Calculated properties

r2SCAN+rVV10 run on single Mo adatom on Ta-substituted Cu(111) (Ta in 1/4 of the top layer) (remark: this method missed its lab check on metal adatoms; the adatom is metastable, as it's lower once it enters or rearranges the surface; the adatom is partly embedded, or the surface buckles under it; functionals disagree on its spin; the added element's arrangement is assumed) finished: adsorption energy referenced to the isolated gas-phase atom (negative if bound) = -3.556 eV
r2SCAN+rVV10 run on a single W adatom on one layer of pseudomorphic Nb on Mo(110) (remark: this method missed its lab check on metal adatoms; the added element's arrangement is assumed) finished: adsorption energy referenced to the isolated gas-phase atom (negative if bound) = -5.397 eV
rev-vdW-DF2 run on single Al_ad on TiN(111) + 1 ML O (adlayer at the next N lattice positions) (remark: the same calculation in r2SCAN+rVV10 missed its lab check on metal adatoms; an idealized termination) finished: adsorption energy referenced to the isolated gas-phase atom (negative if bound) = -3.562 eV
r2SCAN+rVV10 run on single W adatom on Al-substituted Ta(110) (Al in 1/4 of the top layer) (remark: this method missed its lab check on metal adatoms; the added element's arrangement is assumed) finished: adsorption energy referenced to the isolated gas-phase atom (negative if bound) = -6.425 eV
r2SCAN+rVV10 run on Cr adatom on Ir(111) (remark: this method missed its lab check on metal adatoms) finished: adsorption energy referenced to the isolated gas-phase atom (negative if bound) = -3.503 eV
r2SCAN+rVV10 run on a single W adatom on W(110) under 1.5% of biaxial compression (remark: this method missed its lab check on metal adatoms) finished: adsorption energy referenced to the isolated gas-phase atom (negative if bound) = -6.887 eV
RPBE run on lone Cu adatom on 3% biaxially compressed Ru(0001) (remark: the same calculation in r2SCAN+rVV10 missed its lab check on metal adatoms) finished: adsorption energy referenced to the isolated gas-phase atom (negative if bound) = -2.738 eV
DFT (PBEsol) run on lone Ru adatom on 3% biaxially compressed Rh(111) (remark: the same calculation in r2SCAN+rVV10 missed its lab check on metal adatoms) finished: adsorption energy referenced to the isolated gas-phase atom (negative if bound) = -5.170 eV
rev-vdW-DF2 run on a single B adatom on monolayer MoS2 (remark: not checked against measurements; the adatom is metastable, as it's lower once it enters or rearranges the surface) finished: adsorption energy referenced to the isolated gas-phase atom (negative if bound) = -2.736 eV
rev-vdW-DF2 run on a single Nb adatom on bare θ-TaN(0001), ending in Ta (remark: the same calculation in r2SCAN+rVV10 missed its lab check on metal adatoms) finished: adsorption energy referenced to the isolated gas-phase atom (negative if bound) = -6.338 eV
RPBE run on Ag adatom on Al(111) (remark: the same calculation in r2SCAN+rVV10 missed its lab check on metal adatoms) finished: adsorption energy referenced to the isolated gas-phase atom (negative if bound) = -1.758 eV
HSE06+D3(BJ)//r2SCAN+rVV10 run on In_1 on clean InAs(110) (remark: the same calculation in r2SCAN+rVV10 missed its lab check on metal adatoms) finished: adsorption energy referenced to the isolated gas-phase atom (negative if bound) = -2.052 eV
rev-vdW-DF2 run on Ru_1 on clean RuAl(110) (remark: the same calculation in r2SCAN+rVV10 missed its lab check on metal adatoms; functionals disagree on its spin) finished: adsorption energy referenced to the isolated gas-phase atom (negative if bound) = -5.593 eV
DFT (PBEsol) run on Mo adatom on Au(100) (remark: the same calculation in r2SCAN+rVV10 missed its lab check on metal adatoms; the adatom is metastable, as it's lower once it enters or rearranges the surface; functionals disagree on its spin) finished: adsorption energy referenced to the isolated gas-phase atom (negative if bound) = -3.653 eV
rev-vdW-DF2 run on single F adatom on clean Si(100)-p(2×2) with buckled dimers (remark: not checked against measurements) finished: adsorption energy referenced to the isolated gas-phase atom (negative if bound) = -5.593 eV
rev-vdW-DF2 run on a single Mo adatom on bare GaAs(110) (remark: the same calculation in r2SCAN+rVV10 missed its lab check on metal adatoms; it lies within the top layers, so is no ordinary adatom; functionals disagree on its spin) finished: adsorption energy referenced to the isolated gas-phase atom (negative if bound) = -3.468 eV
RPBE run on isolated Co adatom on Co(0001) with 0.25 ML of Ge substituted into the surface layer (remark: the same calculation in r2SCAN+rVV10 missed its lab check on metal adatoms; the added element's arrangement is assumed) finished: adsorption energy referenced to the isolated gas-phase atom (negative if bound) = -2.971 eV